Calculated properties

With r2SCAN, we obtain for the (1 0 0) surface plane of Ag1 In1 Ti1 in C2/m, No. 12 (7.1 Å thick) an electronic density of states near the Fermi level (within about 0.2 eV) of 0.719 states/eV per atom and a maximum local spin moment of 1.261 μB.

With r2SCAN, we obtain for a (10-10) film of Nb1 P3 Ta2 (~10 Å thick ({11-20} of the parent hexagonal lattice)) a work function Φ of 4.1 eV.

Calculations on Cd3 Mg1 S2 Te4 Zn2 in Cm, No. 8 with r2SCAN yield an effective mass of electrons of 0.14 m_0.

With PET-OMat-S (machine-learned potential), we obtain for Ru4Pd2Ni2Si5Ge3 in Cm a Voigt–Reuss–Hill shear modulus of 72.04 GPa, an E_VRH of 188.1 GPa, a maximum zone-centre vibrational frequency of the computational cell of 383.1 1/cm, a ΔH_mix relative to Ru2PdNiGe4 (Pm) and Ru2PdNiSi4 (Pm) of 14.53 meV/atom, a Poisson's ratio (Voigt–Reuss–Hill average) of 0.305 and a longitudinal acoustic velocity (polycrystalline average) of 5.672 km/s.